Calculated properties

With r2SCAN on HSE06 geometries, we obtain for a Nb substitutional on Hf next to a La substitutional on Hf in monoclinic HfO₂ in P2₁/c, no. 14 (charge +1, spin 1/2, about C1 symmetry, nucleus: Nb with 7 O at 1.87 to 2.27 Å, part of the defect, 4.62 Å from the atom with the most spin) a local spin population from Voronoi analysis of 0.000 electrons. Calculations on a Hf monovacancy next to a W substitutional on Hf in HfZrO₄ in Pc, no. 7 (polar orthorhombic phase, Hf and Zr in alternate (001) planes, charge -3, spin 1/2, about C1 symmetry, nucleus: Zr with 7 O at 2.04 to 2.27 Å, 3.49 Å from the atom with the most spin) with DD-PBE0 on HSE06 geometries yield a local spin population from Voronoi analysis of 0.004 electrons. With r2SCAN on HSE06 geometries, we obtain for interstitial Ir in β-Si3N4 in P63/m (charge +1, spin 1, about S6 symmetry, nucleus: Si with 4 N at 1.71 to 1.76 Å, 2.81 Å from the atom with the most spin, mean of 6 alike) a local spin population from Voronoi analysis of -0.003 electrons. Calculations on Ti on Ga's site next to Zn on Ga's site in beta-Ga2O3 in C2/m (charge +1, spin 1/2, on the Ga site with 4 O at a mean 1.84 Å and the Ga site with 6 O at a mean 2.00 Å, about C1 symmetry, nucleus: Ga with 6 O at 1.93 to 2.07 Å, 2.04 Å from the atom with the most spin) with r2SCAN on HSE06 geometries yield a local spin population from Voronoi analysis of -0.006 electrons. Calculations on a Ti substitutional on Si next to a S substitutional on C in 4H-SiC (4H polytype, charge 0, spin 1, on the quasi-cubic site of C and the quasi-cubic site of Si, about C3v symmetry, nucleus: Si with 4 C at 1.83 to 1.94 Å, 2.71 Å from the atom with the most spin, mean of 3 alike) with HSE yield a local spin population from Voronoi analysis of 0.031 electrons, a site-projected net spin of s character (PAW sphere) of 0.002 electrons, an integrated p spin density inside the atomic PAW sphere of -0.001 electrons and a Nd↑ − Nd↓ in the atom's PAW sphere of 0.011 electrons. Calculations on a Hf substitutional on Ga in cubic GaAs (charge 0, spin 1/2, about D2 symmetry, nucleus: Ga with 4 As at 2.45 to 2.46 Å, 4.04 Å from the atom with the most spin, mean of 4 alike) with HSE yield a local spin population from Voronoi analysis of 0.011 electrons, a site-projected net spin of s character (PAW sphere) of 0.006 electrons and an integrated p spin density inside the atomic PAW sphere of 0.004 electrons. Calculations on a Zr substitutional on Mg in periclase (MgO) (charge 0, spin 1, about D4h symmetry, nucleus: Zr with 6 O at 2.21 to 2.28 Å, part of the defect and with the most spin) with PBEsol on HSE06 geometries (remark: a mean over unlike nuclei or directions) yield a local spin population from Voronoi analysis of 1.122 electrons. Calculations on a Hf substitutional on Y next to an Al substitutional on Y in cubic Y₂O₃ (charge 0, spin 1/2, on the Y site with 6 O at a mean 2.28 Å and the Y site with 6 O at a mean 2.28 Å, about C1 symmetry, nucleus: Y with 6 O at 2.24 to 2.52 Å, with the most spin) with r2SCAN on HSE06 geometries yield a local spin population from Voronoi analysis of 0.204 electrons. With DD-PBE0 on HSE06 geometries, we obtain for an interstitial H atom next to a Sn substitutional on Ge in zinc-blende SiGe (an ordered alloy, charge 0, spin 1/2, about C3v symmetry, nucleus: Ge with 4 Si at 2.40 Å, 4.04 Å from the atom with the most spin, mean of 3 alike) (remark: this charge is never the stable one; sensitive to the k-mesh) a local spin population from Voronoi analysis of 0.022 electrons. Calculations on a substitutional Mn atom in C in Fd3̄m, no. 227 (charge +1, spin 1, about C3v symmetry, nucleus: C with 4 C at 1.51 to 1.55 Å, 2.56 Å from the atom with the most spin, mean of 12 alike) with r2SCAN on HSE06 geometries yield a local spin population from Voronoi analysis of 0.016 electrons. Calculations on a substitutional N atom next to a substitutional Ga atom in diamond-cubic Ge in Fd3̄m, no. 227 (at the measured lattice, charge -1, spin 1/2, about C3v symmetry, nucleus: Ge with 4 Ge at 2.45 to 2.48 Å, 4.21 Å from the atom with the most spin, mean of 6 alike) with DD-PBE0 on HSE06 geometries (remark: the cell is far too small for this state; sensitive to the k-mesh) yield a local spin population from Voronoi analysis of 0.015 electrons. With r2SCAN on HSE06 geometries, we obtain for B on Si's site next to Te on Si's site in diamond cubic Si in Fd-3m (charge 0, spin 1/2, about Cs symmetry, nucleus: Si with 4 Si at 2.36 Å, 5.8 Å from the atom with the most spin, mean of 2 alike) (remark: the cell is far too small for this state; sensitive to the k-mesh) a local spin population from Voronoi analysis of 0.006 electrons. Calculations on a Mg substitutional on Ga next to a Fe substitutional on Ga in wurtzite GaN in P6₃mc, no. 186 (charge 0, spin 2, about Cs symmetry, nucleus: Fe with 4 N at 1.85 to 1.93 Å, part of the defect and with the most spin) with DD-PBE0 on HSE06 geometries yield a local spin population from Voronoi analysis of 3.606 electrons. Calculations on Ca on Al's site next to interstitial Cu in alpha-Al2O3 in R-3c (charge +2, spin 1, about C1 symmetry, nucleus: Cu with 6 O at 1.87 to 1.92 Å and 1 Al at 2.27 Å, part of the defect and with the most spin) with PBEsol on HSE06 geometries yield a local spin population from Voronoi analysis of 0.871 electrons. Calculations on B on Si's site next to N on O's site in HfSiO4 in I41/amd (charge +3, spin 1/2, about C1 symmetry, nucleus: Hf with 8 O at 2.00 to 2.43 Å, 3.32 Å from the atom with the most spin) with HSE yield a local spin population from Voronoi analysis of 0.014 electrons, a site-projected net spin of s character (PAW sphere) of 0.001 electrons, an integrated p spin density inside the atomic PAW sphere of 0.002 electrons and a Nd↑ − Nd↓ in the atom's PAW sphere of 0.010 electrons. Calculations on an O monovacancy next to a Cl substitutional on O in monoclinic ZrO₂ (charge 0, spin 1/2, on the O site with 3 Zr at a mean 2.09 Å and the O site with 3 Zr at a mean 2.09 Å, about C1 symmetry, nucleus: Zr with 6 O at 2.03 to 2.32 Å and 1 Cl at 2.47 Å, 4.59 Å from the atom with the most spin) with DD-PBE0 on HSE06 geometries yield a local spin population from Voronoi analysis of 0.007 electrons. Calculations on Hf on Al's site next to Li on Al's site in wurtzite AlN in P63mc (charge 0, spin 1/2, about C1 symmetry, nucleus: Al with 4 N at 1.87 to 1.89 Å, 1.89 Å from the atom with the most spin, the lower in isotropic coupling's size of 2 such) with PBEsol on HSE06 geometries yield a local spin population from Voronoi analysis of 0.001 electrons. Calculations on a C substitutional on N next to a Be substitutional on B in h-BN in P6₃/mmc, no. 194 (at the measured lattice, charge +1, spin 1/2, about Cs symmetry, nucleus: C with 2 B at 1.53 Å and 1 Be at 1.75 Å, part of the defect, 2.59 Å from the atom with the most spin) with r2SCAN on HSE06 geometries yield a local spin population from Voronoi analysis of -0.110 electrons. Calculations on Al on La's site next to a vacancy of O in hexagonal La2O3 in P-3m1 (charge -2, spin 1, on the O site with 4 La at a mean 2.39 Å, about C1 symmetry, nucleus: La with 7 O at 2.31 to 2.75 Å, 8.73 Å from the atom with the most spin) with PBEsol on HSE06 geometries (remark: the ground state is unsure; probably depends on the cell's size) yield a local spin population from Voronoi analysis of 0.012 electrons. With PBEsol on HSE06 geometries, we obtain for Ni on Ti's site in tetragonal SrTiO3 in I4/mcm (charge -2, spin 1, about C4h symmetry, nucleus: Ni with 6 O at 2.04 Å, part of the defect and with the most spin) (remark: some of the distortion may be the host's own) a local spin population from Voronoi analysis of 1.552 electrons. Calculations on Si on Ga's site next to a vacancy of Ga in zinc-blende GaP in F-43m (charge 0, spin 1, about Cs symmetry, nucleus: P with 4 Ga at 2.36 to 2.39 Å, 3.85 Å from the atom with the most spin, mean of 2 alike) with DD-PBE0 on HSE06 geometries yield a local spin population from Voronoi analysis of 0.040 electrons. Calculations on Hf on Ge's site next to Hf on Ge's site in alpha-quartz GeO2 in P3121 (charge +1, spin 1/2, about C1 symmetry, nucleus: Hf with 5 O at 1.92 to 2.28 Å, part of the defect, 2.13 Å from the atom with the most spin) with PBEsol on HSE06 geometries (remark: a lower, rearranged state exists) yield a local spin population from Voronoi analysis of -0.018 electrons. With r2SCAN on HSE06 geometries, we obtain for antisite P on the In sublattice next to antisite P on the In sublattice in zinc-blende InP (charge +1, spin 1/2, about C1 symmetry, nucleus: P with 1 P at 2.23 Å and 3 In at 2.59 to 2.64 Å, 4.1 Å from the atom with the most spin) (remark: this charge is never the stable one) a local spin population from Voronoi analysis of 0.073 electrons. Calculations on a Bi substitutional on Si in sinoite (Si₂N₂O) (charge 0, spin 1/2, about C1 symmetry, nucleus: Si with 1 O at 1.63 Å and 3 N at 1.72 to 1.73 Å, 1.63 Å from the atom with the most spin) with PBEsol on HSE06 geometries yield a local spin population from Voronoi analysis of -0.001 electrons.